{"compound": "Cs₃BrI₂", "space_group": "C2/m", "method": "PBEsol", "hole mass (harmonic mean over directions) [m_e]": 1.070, "shear modulus (Hill average) [GPa]": 7.93, "Young's modulus (Hill average) [GPa]": 19.90}
{"compound": "Cd5PbS5Se", "space_group": "P3m1", "system": "at 0.5 GPa", "method": "r2SCAN+rVV10", "hole mass (harmonic mean over directions) [m_e]": 0.444}
{"compound": "La₅YO₉", "space_group": "Cm", "method": "PBEsol", "remark": "doubtful", "hole mass (harmonic mean over directions) [m_e]": 2.275}
{"compound": "ordered Si₀.₅Ge₂.₅N₄", "space_group": "Pm", "method": "TPSS", "remark": "doubtful", "hole mass (harmonic mean over directions) [m_e]": 6.586}
{"compound": "AlN", "space_group": "P6̄m2", "method": "rev-vdW-DF2", "remark": "doubtful", "hole mass (harmonic mean over directions) [m_e]": 0.498}
{"compound": "TeBr₂", "space_group": "P4₂/mnm", "system": "at 2 GPa", "method": "LDA", "hole mass (harmonic mean over directions) [m_e]": 0.337}
{"compound": "Tl₆SiGeF₁₄", "space_group": "Cmmm", "system": "at 1.5 GPa", "method": "r²SCAN", "hole mass (harmonic mean over directions) [m_e]": 1.171}
{"compound": "SrMgF₄", "space_group": "Cmc2₁", "system": "+1% biaxial strain in the (001) plane", "method": "PBE", "remark": "doubtful", "hole mass (harmonic mean over directions) [m_e]": 8.751}